Compound	Symmetry	System	Method	Remark	¹¹B quadrupolar coupling constant CQ [MHz]
cubic BN (boron nitride)	F-43m	magnesium at the boron position neighboring magnesium at the boron position, charge -1, spin 1/2, about C2v symmetry, nucleus: B with 4 N at 1.46 to 1.60 Å, 1.46 Å from the atom with the most spin, mean of 2 alike	r2SCAN on HSE06 geometries	the sign means little, as η is near 1	-0.60